DFT results

DFT (r2SCAN) predicts that tetragonal Mg-Pd-Cu compound Mg4PdCu (I422, no. 97) has an E_f of -0.3 eV per atom.
hybrid DFT (HSE06) predicts that orthorhombic SrGe2O5 (Pbam, no. 55) has an E_f of -2.1 eV per atom.
r2SCAN+rVV10 gives rhombohedral sodium indium chloride (NaInCl3) (R3, no. 146) an E_f of -1.6 eV per atom.
DFT (r2SCAN) predicts that BaPt(BO3)2 (R-3) has an E_f of -2.2 eV per atom.
DFT (r2SCAN) gives Ca3SnSe4 (R-3m) an E_f of -1.8 eV per atom.
DFT (r2SCAN) predicts that rhombohedral nickel osmium fluoride (NiOsF6) (R-3, no. 148) has an E_f of -2.0 eV per atom.
r2SCANh predicts that Pr2Zr2O7 pyrochlore has an E_f of -3.8 eV per atom.
vdW-DF-cx gives Nb3S2 (I4/mmm) an E_f of -0.8 eV per atom.